DFT results

Calculations on BaPbZn$_2$Sb$_2$F$_2$ (#11) (m/n superlattice, m = 2, n = 2) with r²SCAN yield an average nearest-neighbor distance around Pb (CN = 4) of 2.667 Å and an average nearest-neighbor distance around Ba (CN = 4) of 2.596 Å.